| Crystal | System | Functional | Remark | ²H quadrupolar coupling constant (C_Q) [MHz] | Quadrupolar asymmetry |
|---|---|---|---|---|---|
| amorphous In-Ga oxide (In:Ga = 1:5) | H atom (of a hydroxyl; nearest O at 0.979 and 1.77 Å; its O has Ga at 2.02 Å (which has 5 O), In at 2.11 Å (5 O)) at interstitial H (charge -1; as a hydroxyl; nearest metals Ga at 2.4 Å, Ga at 2.5 Å, In at 2.6 Å, Ga at 3.0 Å and Ga at 3.1 Å) | r²SCAN | such values missed their lab check, which had only other elements; a learned potential made the glass; metals trap two of the electrons, and in HSE06 such forms are almost never as stable as charge +1 | 0.245 | 0.09 |
| amorphous In-Ga-Zn-O (In:Ga:Zn = 3:1:2) | H atom (neighbours Zn at 1.63 Å (which has 3 O), Zn at 1.89 Å (4 O), In at 2.13 Å (5 O); nearest O at 2.37 and 2.84 Å) at an O vacancy holding one H (charge -1; as H on metal; the missing O was bonded to 1 In and 2 Zn; nearest metals Zn at 1.8 Å, Zn at 2.0 Å, In at 2.1 Å, In at 3.3 Å and Ga at 3.4 Å) | HSE06 on r2SCAN geometries | such values missed their lab check, which had only other elements; a learned potential made the glass; it may ionize in a larger cell; metals trap two of the electrons, and in HSE06 such forms are almost never as stable as charge +1 | 0.050 | 0.77 |
| amorphous In-Ga-Zn-O (In:Ga:Zn = 2:1:3) | H atom (neighbours Zn at 1.54 Å (which has 3 O), In at 2.20 Å (5 O); nearest O at 2.34 and 2.42 Å) at an O vacancy with one H 3.6 Å away (charge -1; as H on metal; the missing O was bonded to 1 In, 2 Ga and 1 Zn; the metals nearest to the vacant site are Ga at 1.3 Å, In at 1.7 Å, Zn at 2.7 Å, Ga at 3.1 Å and Zn at 3.3 Å) | LAK on r2SCAN geometries | such values missed their lab check, which had only other elements; a learned potential made the glass; metals trap two of the electrons, and in HSE06 such forms are almost never as stable as charge +1 | 0.070 | 0.24 |
| amorphous In-Ga-Zn oxide (In:Ga:Zn = 1:2:1) | H atom (of a hydroxyl; nearest O at 0.983 and 1.79 Å; its O has Zn at 2.06 Å (which has 4 O), In at 2.20 Å (6 O), In at 2.32 Å (6 O)) at interstitial H (charge +1; as a hydroxyl; nearest metals Zn at 2.4 Å, Ga at 2.4 Å, In at 2.6 Å, In at 2.6 Å and In at 2.7 Å) | HSE06 on r2SCAN geometries | such values missed their lab check, which had only other elements; a learned potential made the glass | 0.237 | 0.02 |
| amorphous InGaZnO4 (cooled at 3 K/ps) | H atom (neighbours In at 1.78 Å (which has 5 O), Zn at 1.86 Å (4 O); nearest O at 2.67 and 2.82 Å) at an O vacancy holding one H (charge -1; as H on metal; the missing O was bonded to 1 In, 1 Ga and 1 Zn; nearest metals Zn at 1.7 Å, In at 2.0 Å, Ga at 2.6 Å, Ga at 3.4 Å and Ga at 3.6 Å) | r²SCAN | such values missed their lab check, which had only other elements; a learned potential made the glass; metals trap two of the electrons, and in HSE06 such forms are almost never as stable as charge +1 | 0.062 | 0.19 |
| amorphous In-Ga-Zn-O (In:Ga:Zn = 5:1:6) | H atom (neighbours Zn at 1.60 Å (which has 3 O), In at 1.96 Å (4 O); nearest O at 2.53 and 2.81 Å) at an O vacancy holding one H (charge -1; as H on metal; the missing O was bonded to 3 In and 1 Zn; nearest metals Zn at 1.7 Å, In at 1.9 Å, In at 2.7 Å, Zn at 3.1 Å and In at 3.2 Å) | HSE06 on r2SCAN geometries | such values missed their lab check, which had only other elements; a learned potential made the glass; metals trap two of the electrons, and in HSE06 such forms are almost never as stable as charge +1 | 0.083 | 0.07 |
| gallium zinc oxide (amorphous, 1 Ga per 1 Zn) | H atom (of a hydroxyl; nearest O at 0.986 and 1.61 Å; its O has Zn at 1.88 Å (which has 4 O), Zn at 1.98 Å (4 O)) at interstitial H (charge -1; as a hydroxyl; nearest metals Zn at 2.2 Å, Zn at 2.4 Å, Ga at 2.5 Å, Ga at 3.0 Å and Ga at 3.0 Å) | LAK on r2SCAN geometries | such values missed their lab check, which had only other elements; a learned potential made the glass; metals trap two of the electrons; includes a lasting rearrangement of the glass | 0.217 | 0.10 |
| amorphous In-Zn oxide (In:Zn = 2:1) | H atom (of a hydroxyl; nearest O at 0.965 and 2.47 Å; its O has Zn at 2.01 Å (which has 5 O), Zn at 2.15 Å (5 O), In at 2.19 Å (6 O)) at interstitial H (charge -1; as a hydroxyl; nearest metals Zn at 2.4 Å, In at 2.5 Å, Zn at 2.8 Å, Zn at 2.8 Å and Zn at 2.9 Å) | HSE06 on r2SCAN geometries | such values missed their lab check, which had only other elements; a learned potential made the glass; it may ionize in a larger cell; metals trap two of the electrons, and in HSE06 such forms are almost never as stable as charge +1; includes a lasting rearrangement of the glass | 0.309 | 0.04 |
| gallium zinc oxide (amorphous, 2 Ga per 1 Zn) | H atom (neighbours Ga at 1.57 Å (which has 4 O); nearest O at 2.52 and 2.59 Å) at interstitial H (charge -1; as H on metal; nearest metals Ga at 1.6 Å, Ga at 2.5 Å, Ga at 2.9 Å, Ga at 3.0 Å and Ga at 3.2 Å) | HSE06 on r2SCAN geometries | such values missed their lab check, which had only other elements; a learned potential made the glass; usually not the lowest form at this charge | 0.069 | 0.15 |
| amorphous In-Ga-Zn-O (In:Ga:Zn = 1:1:4) | H atom (neighbours Zn at 1.75 Å (which has 3 O), Zn at 1.76 Å (3 O), Zn at 2.00 Å (2 O); nearest O at 2.79 and 2.86 Å) at an O vacancy holding one H (charge -1; as H on metal; the missing O was bonded to 1 In and 3 Zn; nearest metals Zn at 1.7 Å, Zn at 1.9 Å, Zn at 2.0 Å, In at 2.4 Å and Zn at 3.6 Å) | r²SCAN | such values missed their lab check, which had only other elements; a learned potential made the glass; it may ionize in a larger cell; metals trap two of the electrons, and in HSE06 such forms are almost never as stable as charge +1; includes a lasting rearrangement of the glass | -0.032 | 0.74 |
| amorphous In-Ga-Zn oxide (In:Ga:Zn = 1:4:1) | H atom (neighbours Ga at 1.55 Å (which has 3 O); nearest O at 2.46 and 2.50 Å) at an O vacancy with one H 2.5 Å away (charge +1; as H on metal; the missing O was bonded to 3 Ga; the metals nearest to the vacant site are Ga at 1.8 Å, Ga at 2.2 Å, Ga at 2.3 Å, Zn at 2.8 Å and Ga at 3.1 Å) | HSE06 on r2SCAN geometries | such values missed their lab check, which had only other elements; a learned potential made the glass | 0.084 | 0.07 |
| indium zinc oxide (amorphous, 1 In per 1 Zn) | H atom (neighbours In at 1.83 Å (which has 5 O), In at 2.07 Å (5 O), In at 2.29 Å (4 O); nearest O at 2.50 and 2.61 Å; H at 2.20 Å) at an O vacancy holding two H (charge 0; as two H on metals; the missing O was bonded to 3 In and 1 Zn; nearest metals Zn at 1.9 Å, In at 2.1 Å, In at 2.2 Å, In at 2.8 Å and In at 3.0 Å) | HSE06 on r2SCAN geometries | such values missed their lab check, which had only other elements; a learned potential made the glass | 0.044 | 0.72 |